According to r2SCAN meta-GGA, an erbium-on-silicon substitution (Er_Si) in hafnium silicate (HfSiO4) (I4_1/amd) (remark: this charge state isn't settled) has a Q_Bader(Er), q = +3 of 2.11 e, a Q_Bader(Er), q = +2 of 2.12 e and a Q_Bader(Er), q = -1 of 2.08 e.
At the r2SCAN meta-GGA level, Er replacing B in cubic boron arsenide (F-43m) shows a Q_Bader(Er), q = +2 of 1.56 e, a Q_Bader(Er), q = +1 of 1.55 e and a Q_Bader(Er), q = 0 of 1.41 e.